the aqueous cleavage of the B-O bond of B(OH)2-OSi(OH)3 (a cluster model of borosilicate glass) by water (helped by H2PO4⁻), 3 further explicit waters, etchant at 1 mol/L, an alternative to the lowest path found, associative path by LC-ωPBE-D3(BJ)/SMD//B3LYP-D4 (remark: this method missed its lab check) => Gibbs energy barrier at 25 °C (largest rise from the reactants or any minimum reached first) 30.3 kJ/mol
Si(111) whose top-layer Si atoms each carry one H, etch step (*Si)Si(OH)3 + OH(g) → *Si• + Si(OH)4(g) (OH• breaking the last Si-Si back bond; once the site has reacted with 2 H2O), 1.15 nm² cell by r²SCAN+rVV10 (remark: not checked against measurements; its electronic state is in doubt) => reaction energy (from the separated reactants to the adsorbed products, before desorption) -3.96 eV, desorption energy of the gaseous product 0.44 eV
a free-standing (10-10) film of 6 cation layers cut from wurtzite (P63mc) GaN, 2×1 cell, with 2 HCl taken up on each face per 33 Å² cell by one-shot HSE06 on r²SCAN+rVV10 orbitals and geometries (remark: not checked against measurements; sensitive to the arrangement of H) => change in ionisation energy from the bare film (from the bulk band edge, mean of both faces) 1.60 eV
pristine α-MoO<sub>3</sub>(010), ligand transfer O* + PCl3 → O-PCl2* + Cl*, which hands Cl to a top Mo atom (originally bonded to 6 O), 1.29 nm² cell by HSE06-D3(BJ)//r²SCAN+rVV10 (remark: not checked against measurements; an electron probably moves on adsorption; its electronic state is in doubt; the adsorbed molecule has all but reacted; the slab may be too thin; the surface has already gained unpaired spins) => adsorption energy before reaction (negative if bound) -1.29 eV
clean (0001) facet of Ru, reaction [C4H10O3P]H* + HfCp(NMe2)3 → [C4H10O3P]Hf(C5H5)(NMe2)2* + HNMe2 (HfCp(NMe2)3 = (cyclopentadienyl)tris(dimethylamido)hafnium) at a full inhibitor layer of butylphosphonic acid (bound by BuPO3H2 → PC4H10O3* + ½ H2; 5.7 per nm²), 1.57 nm² cell, gas at 10 Pa by transition-state theory on rev-vdW-DF2//r²SCAN+rVV10 (remark: not checked against measurements; from a constrained structure, not a true saddle; its electronic state is in doubt; the final products' energy is unknown; the reference layer relaxed to a lower form; with estimated vibrations) => log10 of the net rate per site in s⁻¹, ignoring competing reactions (150 °C) -76.3, log10 of the net rate per site in s⁻¹, ignoring competing reactions (250 °C) -63.0, log10 of the net rate per site in s⁻¹, ignoring competing reactions (350 °C) -54.0
the reaction O2* → 2 O* on Rh(211) precovered with 16.9 O per nm², 1.07 nm² cell by r²SCAN+rVV10//rev-vdW-DF2 (remark: the same calculation in rev-vdW-DF2 missed its lab check on clean surfaces' barriers; the layer has a lower arrangement that the search missed; the surface itself rearranges; the energy of spin polarization is rev-vdW-DF2's; may include a further rebuilding of the surface; the layer is metastable; any barrier to entering the layer is left out; the slab's lower magnetic state isn't used) => energy of the transition state relative to the gas-phase reactant -1.64 eV
InGaZnO<sub>4</sub> (space group P2/m), substitutional vanadium on the Ga site, Ga and Zn ordered in rows, charge +1, spin 1/2, about Cs symmetry, nucleus: O with 1 V at 1.92 Å and 3 In at 2.21 to 2.29 Å, 1.92 Å from the atom with the most spin by DD-PBE0 on HSE06 geometries => isotropic ¹⁷O hyperfine coupling a 2.52 MHz, axial ¹⁷O hyperfine coupling b (A∥ = a + 2b) -4.44 MHz, quadrupole coupling eQVzz/h of ¹⁷O -1.14 MHz, net spin on the atom (in its Voronoi cell) 0.019 electrons
clean (110) facet of Mo, reaction [C4H9O3P]H* + MoCl5 → [C4H9O3P]MoCl4* + HCl at a full inhibitor layer of butylphosphonic acid (bound by BuPO3H2 → PC4H10O3* + ½ H2; 5.9 per nm²), less one molecule per cell,, 1.54 nm² cell by rev-vdW-DF2//r²SCAN+rVV10 (remark: not checked against measurements; the reference layer relaxed to a lower form) => reaction energy (from the separated reactants to the separated products) 0.48 eV
the reaction CHNH* → CH* + NH* on Al-terminated γ-TiAl(110) by RPBE//rev-vdW-DF2 => activation barrier from the adsorbed reactant 0.37 eV
gas-phase reaction Cu(acac)2 → Cu(acac)(CH3) + CH3C(O)CHCO, acac: acetylacetonate by r²SCAN-D4//PBE0-D3(BJ) (remark: the same calculation in ωB97M-V missed its lab check on main-group barriers; the saddle lies below the separated products; a bond opens before this saddle, over an unknown barrier) => activation enthalpy at 298 K (one step) 203.4 kJ/mol
AlMe3 adsorbed on hydroxylated rutile SnO2(110), with 4.7 terminal OH and 4.7 bridging OH per nm², coverage 0.78 per nm², reacted: split into AlCH3 (on O) and C2H6 (unbound), 2 Al-C bonds opened and 1 C-C bond formed by rev-vdW-DF2//r²SCAN+rVV10 (remark: not checked against measurements; electrons probably enter the slab's conduction band, so it's sensitive to the cell and method; depends on the slab's thickness; counts from the monomer, though the vapour can be largely dimers; other products may be lower) => reactive adsorption energy from the gas (negative if exothermic) -2.64 eV
α-cristobalite SiO<sub>2</sub> cut along the (101) plane and hydroxylated to 4.9 Q³ Si–OH groups per nm², etch step (*O)3SiF + CH3F(g) → (*O)2SiF2 + *OCH3 (CH3F breaking the Si-O back bond), 1.63 nm² cell by r²SCAN+rVV10 => length of the new Si-F bond in the product 1.57 Å, length of the new O-C bond in the product 1.44 Å
gas-phase reaction AsH2(CF3) → AsH2 + CF3 by ωB97M(2)//PBE0-D3(BJ) => bond dissociation enthalpy at 298 K 271.0 kJ/mol
gaseous 2-C5F8⁻, doublet, anion of: octafluoro-2-pentyne by ωB97X-D3(BJ) => lowest Hirshfeld spin population on one C atom 0.02, highest Hirshfeld spin population on one C atom 0.38
one V atom on free-standing monolayer 1H-TaS2 with one S vacancy in the upper face by r²SCAN+rVV10 on rev-vdW-DF2 geometries (remark: this method missed its lab check; noisy, as this method makes the sheet falsely magnetic) => energy relative to the free atom (at the transition state for passing through) -1.90 eV, energy relative to an adatom on the pristine sheet (at the transition state for passing through) 2.63 eV
hydroxyl-covered monoclinic HfO<sub>2</sub>(-111) with OH densities of 2.3 nm⁻² (terminal) and 2.3 nm⁻² (bridging), surface Hf atom (bonded to 6 O, and to Br of the adsorbate; 1.6 Å below the adsorbate-free surface's top heavy atom; one of 3 alike) beside intact adsorbed HfBr4, coverage 0.76 per nm² by PBEsol ΔSCF on r²SCAN+rVV10 geometries (remark: its lab check passed, but had no case like this; its calibration, in a metal, may not carry over; at best metastable, as a reacted form is lower; a bond of the surface opens; less sure for a transition metal in a compound) => core-level Hf 4f7/2 binding energy (from the vacuum level of the adsorbate-free surface, calibrated to one measured line) 21.09 eV
an N vacancy near the interface of Si2N2O on Si(001), 1.4 Å into the amorphous Si2N2O from interface 1, total charge +2, reaction: H in the N vacancy → the vacancy + H on a nearby anion by HSE06 + transition-state theory with a kT/h prefactor (remark: one path at one site in one model; not checked against measurements) => log10 of the zero-point-corrected forward rate per second (at 125 °C) -5.3, log10 of the zero-point-corrected forward rate per second (at 400 °C) 2.4
AlN, nearest-neighbor Va<sub>N</sub>–Va<sub>Al</sub> pair, charge +1, spin 1/2, about C1 symmetry, nucleus: Al with 4 N at 1.87 to 1.90 Å, 1.87 Å from the atom with the most spin by PBEsol on HSE06 geometries => quadrupole coupling eQVzz/h of ²⁷Al 3.66 MHz, net spin on the atom (in its Voronoi cell) 0.000 electrons
amorphous In-Ga-Zn oxide (In:Ga:Zn = 3:2:1), Ga atom (bonded to 4 O; 3.18 Å from the defect) at interstitial H (charge -1; as a hydroxyl; nearest metals In at 2.6 Å, In at 2.7 Å, In at 2.9 Å, In at 2.9 Å and Ga at 3.2 Å) by r²SCAN (remark: such values missed their lab check; a learned potential made the glass; it may ionize in a larger cell; metals trap two of the electrons, and in HSE06 such forms are almost never as stable as charge +1) => quadrupole coupling C_Q of ⁷¹Ga 20.5 MHz, field-gradient asymmetry η 0.74
amorphous In-Ga-Zn-O (In:Ga:Zn = 2:3:1), In atom (bonded to 5 O; 3.35 Å from the defect) at an O vacancy (charge 0; the missing O was bonded to 1 In, 1 Ga and 1 Zn; nearest metals Ga at 1.4 Å, Zn at 2.0 Å, In at 2.0 Å, In at 3.3 Å and Zn at 3.4 Å) by LAK on r²SCAN geometries (remark: such values missed their lab check, which had only other elements; a learned potential made the glass) => quadrupole coupling C_Q of ¹¹⁵In -196 MHz
surface-mediated loss of the CH<sub>3</sub>N(CH<sub>2</sub>)CH<sub>2</sub>CH<sub>2</sub>N(CH<sub>3</sub>)CH<sub>3</sub> ligand, Co(CH<sub>3</sub>N(CH<sub>2</sub>)CH<sub>2</sub>CH<sub>2</sub>N(CH<sub>3</sub>)CH<sub>3</sub>)* → Co* + CH<sub>3</sub>N(CH<sub>2</sub>)CH<sub>2</sub>CH<sub>2</sub>N(CH<sub>3</sub>)CH<sub>3</sub>*, on Al/Co-terminated CoAl(110) by rev-vdW-DF2 (remark: this method missed its lab check; the program warned about an electronic state; DFT didn't follow the whole path; the saddle is mainly another motion than the bond's breaking) => activation barrier from the adsorbed reactant 1.47 eV
gaseous Ru(CO)4(NCMe), name: (acetonitrile)tetracarbonylruthenium by r²SCAN-D4//ωB97X-D3(BJ) (remark: not checked against measurements) => vertical ionization energy 7.67 eV, adiabatic ionization energy 6.77 eV, adiabatic electron affinity (the anion is in loosely held pieces) 1.61 eV, anion vertical detachment energy (the anion is in loosely held pieces) 3.41 eV
amorphous Al2O3 with 7.2 OH per nm², reaction [C4H10O3P]* + Mo(PhEt)2 → [C4H10O3P]Mo(PhEt)* + PhEt (Mo(PhEt)2 = bis(ethylbenzene)molybdenum) at a full inhibitor layer of butylphosphonic acid (bound by BuPO3H2 + OH* → PC4H10O3* + H2O; 5.4 per nm²), 1.11 nm² cell, gas at 10 Pa by transition-state theory on r²SCAN+rVV10 (remark: not checked against measurements; crowded by its periodic images; from a constrained structure, not a true saddle; one patch of a glass that a learned potential made; the constraint may raise the top; the reference layer relaxed to a lower form; the slab has a lower form; with estimated vibrations) => Arrhenius activation energy of the reaction from the adsorbed state (250 °C) 3.89 eV, log10 of the prefactor of the reaction from the adsorbed state in s⁻¹ (250 °C) 12.2, log10 of the rate constant of the reaction from the adsorbed state in s⁻¹ (250 °C) -25.2
the gas-phase dissociative ionization e⁻ + BMe3(NCMe) → BMe3 + MeCN⁺ + 2 e⁻, NCMe: acetonitrile by ωB97M-V//ωB97X-D3(BJ) (remark: not checked against measurements) => thermochemical threshold energy at 0 K 11.96 eV